Calculated properties

At the PBEsol at r2SCAN's lattice level, a complex of a Bi substitutional and N in an interstitial position in c-silicon (charge 0, Cs symmetry, local vibrational mode: the 3rd highest of 3, mostly of atoms other than the defect's N) shows a harmonic frequency calculated in the 64-atom host supercell with one k-point of 566 cm-1.

According to rev-vdW-DF2, the band of the rock of CH2 bonded to C and Si (mixed with the rock of CH2 bonded to two C; the lower in wavenumber of 2 such; one mode per cell) at the reacting site after the step O-H* + Si(nPr)(OMe)3 → O-Si(nPr)(OMe)2* + MeOH on amorphous SiO$_{2}$ surface carrying 4.1 × 10¹⁴ OH/cm² (cell covering 1.5 square nanometres) (remark: such values missed their lab check in r2SCAN+rVV10; one small patch, and a learned potential made the glass; the product may have lower forms; less sure, as it couples to atoms that were held) has a harmonic vibrational frequency of 662 cm-1.